| Compound | Case | Functional | Remark | Lattice constant (fixed at the lone layer's) [Å] | Interlayer binding energy (per interface) [meV/Å²] | Electrostatic potential step (vacuum above minus below) [mV] | Out-of-plane 2D polarization (positive upward) [pC/m] |
|---|---|---|---|---|---|---|---|
| 5L-MoS2 in the AbA-BcB-AbA-BcB-AbA configuration | site order: bottom to top, uppercase = anion | rev-vdW-DF2 | not checked against measurements | 3.163 | 22.66 | 0.0 | 0.000 |